DFT results

Compound  Theory  Remark  W_sep [J/m²]
Σ5 (430)//(100) asymmetric [001] tilt boundary in fcc Cu  RPBE  not checked against measurements  1.95
Σ19 (532)[-111] symmetrical tilt grain boundary in body-centered cubic molybdenum  PBEsol  not checked against measurements  4.95
Σ5 (110)//(7-10) asymmetric [001] tilt boundary in fcc Al  r2SCAN  not checked against measurements  1.60
the Σ57 (871)[-111] symmetric tilt grain boundary in bcc W  RPBE  not checked against measurements  4.60